Simulation summary

Ga4Ta3Hf2 [P2_1/c]
functional: r2SCAN meta-GGA
mean Bader basin volume (Hf): 15.5 Å³
mean Bader basin volume (Ta): 17.1 Å³
mean Bader basin volume (Ga): 18.6 Å³

ThBaBr6 [Pmma]
functional: r²SCAN+rVV10
elastic constant (C11): 66.3 GPa
elastic constant (C12): 26.8 GPa
elastic constant (C13): 13.6 GPa
elastic constant (C22): 57.0 GPa
elastic constant (C23): 25.6 GPa
elastic constant (C33): 33.2 GPa

WSnCaO6 [P-31c]
functional: r2SCAN meta-GGA
bulk over shear modulus: 2.13
longitudinal sound speed: 5.34 km/s
transverse sound speed: 2.87 km/s
mean sound speed: 3.21 km/s
Debye temperature: 402 K
minimum lattice thermal conductivity: 1.1 W/(m K)

KBiTeO6 [P312]
functional: r2SCAN meta-GGA
mean Bader charge (K): 0.90 e
mean Bader charge (Bi): 2.60 e
mean Bader charge (Te): 3.36 e
mean Bader charge (O): -1.14 e

PdAgNa2Cl6 [P1]
functional: r2SCAN meta-GGA
energy of formation: -1.21 eV per atom

NpAlNaO5 [C2/c]
functional: r2SCAN meta-GGA
sizes of spin moments (with spin-orbit coupling, Np): 0.94 μB

Cu9Ni3Y [C2/m]
functional: r2SCAN meta-GGA
mean interband ε2 from 800 to 2500 nm: 46

Sc2Ir3Ga5 [Cmc21]
functional: r2SCAN meta-GGA
electrons per atom (filled shells, Sc 3d): 1.8
band centre from the Fermi level (filled shells, Sc 3d): -2.41 eV
electrons per atom (filled shells, Ir 5d): 8.1
band centre from the Fermi level (filled shells, Ir 5d): -2.89 eV
electrons per atom (filled shells, Ga 4s): 1.1
band centre from the Fermi level (filled shells, Ga 4s): -7.05 eV